Computed values

SSe3SnTa, selenium-site bismuth (next to 1 Sn and 2 Ta) in a sheet, 4.17% Bi substitution by PBEsol => density of states within about 0.4 eV of the Fermi level 0.310 states/eV per atom
W3P2N [R32] by r²SCAN => density of states within about 0.4 eV of the Fermi level 0.484 states/eV per atom, shear modulus (Hill average) 110.0 GPa, Young's modulus (Hill average) 291.9 GPa, highest zone-centre vibration of the computed cell 444.9 cm⁻¹, energy of mixing from WN and WP in the P-6m2 structure 230.1 meV/atom, Poisson's ratio (Hill average) 0.327
CaGePt [No. 44], platinum-site zinc, 1/8 substitution by PBEsol => density of states within about 0.4 eV of the Fermi level 0.318 states/eV per atom
Ge4NbNi2Zr [No. 99], neutral germanium vacancy (site 1 of 3), supercell size: 32 atoms by r2SCAN+rVV10 => density of states within about 0.4 eV of the Fermi level 0.531 states/eV per atom, spin polarisation near the Fermi level -8.79 %, net spin moment of the cell 4.104 μB, largest spin moment on one atom 0.433 μB
Hf4SSe6Te [P3m1], neutral Se vacancy (site 1 of 6), 36-atom cell by MS-PBEl => density of states within about 0.4 eV of the Fermi level 0.301 states/eV per atom
MoS7SeTa3 [No. 160] by r2SCAN+D3(BJ) => density of states within about 0.4 eV of the Fermi level 0.487 states/eV per atom
As3InPd4Sr2 [No. 21], palladium-site cadmium (site 1 of 3), 1/12 substitution by r²SCAN => density of states within about 0.4 eV of the Fermi level 0.470 states/eV per atom
Pt2Si3 [No. 194], silicon-site bismuth (6-fold site), 2.38% Bi substitution by r²SCAN => density of states within about 0.4 eV of the Fermi level 0.268 states/eV per atom
FePt6Pd [P4/mmm], neutral Pd-on-Fe antisite, 32-atom cell by PBEsol => density of states within about 0.4 eV of the Fermi level 1.130 states/eV per atom, spin polarisation near the Fermi level -5.18 %, net spin moment of the cell 14.92 μB, largest spin moment on one atom 3.272 μB
AuFe2Hf5 [No. 140], hafnium-site niobium (14-fold site), 1/20 substitution by GAM => density of states within about 0.4 eV of the Fermi level 0.992 states/eV per atom
GaIn3La3 [No. 2], neutral nitrogen interstitial defect, supercell size: 28 atoms by LDA => density of states within about 0.4 eV of the Fermi level 0.816 states/eV per atom
1T-niobium(IV) telluride, niobium-site lead, 25% Pb substitution by MS-B86bl => density of states within about 0.4 eV of the Fermi level 0.497 states/eV per atom
Ba3Ge4In2 [No. 12] by optB88-vdW => density of states within about 0.4 eV of the Fermi level 0.237 states/eV per atom
Si6C [R3m], neutral Si vacancy (site 10 of 12), 42-atom cell by PBEsol => density of states within about 0.4 eV of the Fermi level 0.206 states/eV per atom
AgIn5Y [No. 123], indium-site aluminum (12-fold site), 5% Al substitution by optPBE-vdW => density of states within about 0.4 eV of the Fermi level 0.429 states/eV per atom
La2Y4Sn3O2 [I4/mmm], neutral Y-on-Sn antisite (9-fold site), 33-atom cell by SCAN+rVV10 => density of states within about 0.4 eV of the Fermi level 0.529 states/eV per atom
Al8Ca3La [No. 160], neutral calcium vacancy (next to 12 Al, 1 Ca and 3 La), supercell size: 48 atoms by HSE12s => density of states within about 0.4 eV of the Fermi level 0.443 states/eV per atom
Al12Nb2TiW [No. 35], neutral niobium vacancy (site 2 of 2), supercell size: 48 atoms by LDA => density of states within about 0.4 eV of the Fermi level 0.253 states/eV per atom
Ba2GeBi5 [I4mm], neutral Bi vacancy (12-fold site), 32-atom cell by r²SCAN => density of states within about 0.4 eV of the Fermi level 0.464 states/eV per atom
Zr2V3W [R-3m], Nb substituting for Zr, 25% Nb by HSE12s => density of states within about 0.4 eV of the Fermi level 1.117 states/eV per atom
SrAu2ZnSn [I-4m2], Co substituting for Zn, 1 in 5 by vdW-DF2 => density of states within about 0.4 eV of the Fermi level 0.526 states/eV per atom, spin polarisation near the Fermi level -15.04 %, net spin moment of the cell 1.058 μB, largest spin moment on one atom 1.108 μB
TiSnSe4 [C2/m] by rVV10 => density of states within about 0.4 eV of the Fermi level 0.432 states/eV per atom
Co2Rh9Zn [No. 123], neutral rhodium vacancy (site 1 of 4), supercell size: 48 atoms by r²SCAN => density of states within about 0.4 eV of the Fermi level 1.054 states/eV per atom, spin polarisation near the Fermi level -25.75 %, net spin moment of the cell 31.82 μB, largest spin moment on one atom 2.259 μB
W2Re2SSe7 [P1], neutral W-on-Se antisite (site 3 of 7), 24-atom cell by HSE06 (remark: doubtful: the cells may differ in a second way, such as a distortion that only some of them made, so their differences needn't come from the stated change) => density of states within about 0.4 eV of the Fermi level 0.260 states/eV per atom